Hg4SSe3 (Pmmm) by HSE06 → energy of formation -0.07 eV/atom
BaSrCdAs2 (Cmc2_1) by r2SCAN+D3(BJ)-ATM → energy of formation -1.19 eV/atom
HfVSi2O7 (C2) by LDA (remark: doubtful: it includes the strain energy of another functional's geometry) → energy of formation -3.08 eV/atom
Al6SbAsTe4 (C2/m) by r2SCAN → energy of formation -0.21 eV/atom
Sr2MnO3 (Immm) by HSE06 → energy of formation -2.42 eV/atom
In2SnTeO8 (Cmmm) by PBEsol → energy of formation -1.46 eV/atom
Cu3Sn2Pb (R32) by HSE06 → energy of formation 0.04 eV/atom
Fe3O4 (Fd-3m) by r2SCAN (remark: doubtful) → energy of formation -1.54 eV/atom; vs measured: formation enthalpy = -1118 kJ/mol (magnetite, 298 K)